When BiCdS₂Br (110) (C2/m) (slab thickness = 7.8 Å) is calculated with revPBE, the VBM depth below vacuum is 6.08 eV.

When a (001) film of Ba2SnO4 (about 13 Å thick, with Pb for the outermost Ba) is calculated with TPSS, the VBM depth below vacuum is 5.10 eV.